Simulation summary

the Ru-doped Σ9 (114)[1-10] symmetric tilt grain boundary in fcc Ir (substitutional (Ir replaced), solute loading 3.19 atoms per nm²) was studied in r2SCAN + Landauer transport (remark: this method missed its lab check on pure metals' clean boundaries; a lower structure may exist; the solute hardly binds there; the solute's site lies off the boundary plane; may not be converged), where its ΔRA relative to the clean boundary equals 0.012 fΩ m², its areal resistance equals 0.562 fΩ m², its average reflection probability R equals 53.5 % and its Landauer conductance per unit cross-sectional area equals 0.9531 ×10¹⁵ S/m².
interstitial F at the Σ5 (310)[001] symmetric tilt grain boundary in θ-CuAl2 (solute coverage 1.1 atoms/nm²) was studied in PBEsol + Landauer transport (remark: the same calculation in r2SCAN missed its lab check on pure metals' clean boundaries; may include another fault beside the boundary; may not be converged), where its ΔRA relative to the clean boundary equals 0.124 fΩ m², its areal resistance equals 0.571 fΩ m², its average reflection probability R equals 35.3 % and its Landauer conductance per unit cross-sectional area equals 0.6186 ×10¹⁵ S/m².
the Σ7 (321) symmetric tilt boundary about [-111] in CsCl-type NiAl with manganese in place of nickel (solute coverage 3.26 atoms/nm²) was studied in PBEsol + Landauer transport (remark: the same calculation in r2SCAN missed its lab check on pure metals' clean boundaries; the functionals differ widely on the added resistance; what a magnetic solute adds depends strongly on the functional; may not be converged), where its ΔRA relative to the clean boundary equals 0.109 fΩ m², its areal resistance equals 0.818 fΩ m², its average reflection probability R equals 46.2 % and its Landauer conductance per unit cross-sectional area equals 0.5647 ×10¹⁵ S/m².
Within PBEsol + Landauer transport, silver at the symmetric [001] tilt boundary Σ13 (510) of bcc molybdenum (substitutional (Mo replaced), solute loading 3.95 atoms per nm²) (remark: the same calculation in r2SCAN missed its lab check on pure metals' clean boundaries; may not be converged) is found to have a ΔRA relative to the clean boundary of 0.436 fΩ m², an areal resistance of 0.996 fΩ m², an average reflection probability R of 55.9 % and a Landauer conductance per unit cross-sectional area of 0.5612 ×10¹⁵ S/m².
Within PBEsol + Landauer transport, N at the Σ9 (114)[1-10] symmetric tilt grain boundary in fcc Cu (interstitial, 0.92 solute atoms per nm²) (remark: the same calculation in r2SCAN missed its lab check on pure metals' clean boundaries; a lower structure may exist; may not be converged) is found to have a ΔRA relative to the clean boundary of 0.133 fΩ m², an areal resistance of 0.251 fΩ m², an average reflection probability R of 22.2 % and a Landauer conductance per unit cross-sectional area of 0.8840 ×10¹⁵ S/m².
Within r2SCAN + Landauer transport, Ru at the Σ = 5 (210)[001] symmetric tilt grain boundary in bcc W (substitutional (W replaced), solute loading 1.11 atoms per nm²) (remark: this method missed its lab check on pure metals' clean boundaries; may not be converged) is found to have a ΔRA relative to the clean boundary of -0.040 fΩ m², an areal resistance of 1.38 fΩ m², an average reflection probability R of 54.0 % and a Landauer conductance per unit cross-sectional area of 0.3919 ×10¹⁵ S/m².
Within LAK + Landauer transport, the Zn impurity in a Σ3 [1-10](112) symmetric tilt boundary of FCC Rh (substitutional (Rh replaced), solute loading 1.41 atoms per nm²) (remark: the same calculation in r2SCAN missed its lab check on pure metals' clean boundaries; may not be converged) is found to have a ΔRA relative to the clean boundary of 0.056 fΩ m², an areal resistance of 0.403 fΩ m², an average reflection probability R of 48.5 % and a Landauer conductance per unit cross-sectional area of 1.203 ×10¹⁵ S/m².
Within PBEsol + Landauer transport, the Σ7 (321) symmetric tilt boundary about [-111] in CsCl-type RuAl with phosphorus in place of aluminum (solute coverage 1.0 atoms/nm²) (remark: the same calculation in r2SCAN missed its lab check on pure metals' clean boundaries; may not be converged) is found to have a ΔRA relative to the clean boundary of -0.060 fΩ m², an areal resistance of 1.01 fΩ m², an average reflection probability R of 58.0 % and a Landauer conductance per unit cross-sectional area of 0.5736 ×10¹⁵ S/m².
interstitial N at the (011) twin boundary in MnP-type NiSi (1.51 solute atoms per nm²) was studied in PBEsol + Landauer transport (remark: the same calculation in r2SCAN missed its lab check on pure metals' clean boundaries; may not be converged), where its ΔRA relative to the clean boundary equals 0.45 fΩ m², its areal resistance equals 2.23 fΩ m², its average reflection probability R equals 55.9 % and its Landauer conductance per unit cross-sectional area equals 0.2512 ×10¹⁵ S/m².
Within r2SCAN + Landauer transport, the hcp Ru (10-13)[1-210] symmetrical tilt grain boundary containing Ni (substitutional (Ru replaced), solute loading 4.5 atoms per nm²) (remark: this method missed its lab check on pure metals' clean boundaries; may not be converged) is found to have a ΔRA relative to the clean boundary of 0.103 fΩ m², an areal resistance of 0.421 fΩ m², an average reflection probability R of 42.6 % and a Landauer conductance per unit cross-sectional area of 1.011 ×10¹⁵ S/m².